Calculated properties

KNiGe [P4/nmm, No. 129] / r²SCAN+rVV10 / volumetric mass density 4.19 g cm⁻³ / energy above the convex hull of competing phases 82 meV per atom / cohesive energy of the solid 3.46 eV per atom / Fermi-level density of states 0.34 per eV per atom
Ti4CuAu3 [P4/nmm] / r2SCAN / volumetric mass density 10.86 g cm⁻³ / energy above the convex hull of competing phases 12 meV per atom / cohesive energy of the solid 4.50 eV per atom / Fermi-level density of states 0.50 per eV per atom
Hf4GaC3 [R-3m] / r2SCAN / volumetric mass density 11.88 g cm⁻³ / energy above the convex hull of competing phases 11 meV per atom / cohesive energy of the solid 7.37 eV per atom / Fermi-level density of states 0.16 per eV per atom
lanthanum chloromolybdate (LaMoO4Cl) [Pc, No. 7] / r2SCAN / volumetric mass density 4.93 g cm⁻³ / energy above the convex hull of competing phases -36 meV per atom / cohesive energy of the solid 5.96 eV per atom